compound  symmetry  case  functional  electronic density of states near the Fermi level (within about 0.4 eV) [states/eV per atom]
AuPdSrSi2  I-4m2, #119  In-for-Si substitution (In_Si), 1/10 substitution  PBEsol  0.425